Simulation summary

* short-circuited Mo(110)/Hf0.5Zr0.5O2(001)/Mo(110) capacitor with a polar Pca2_1 film, 8 cation planes thick, ordered alloy, bcc Mo strained to fit the film, abrupt single-domain model, polarization counted from cubic fluorite, with W in place of all the outermost cations and 1 O added for each outermost cation at its top interface, polarized away from the top interface: LDA on r2SCAN+rVV10 geometries (remark: not checked against measurements; the film became distorted at an interface) out-of-plane electric field E_film (negative if opposed to the polarization P) -4.0 MV/cm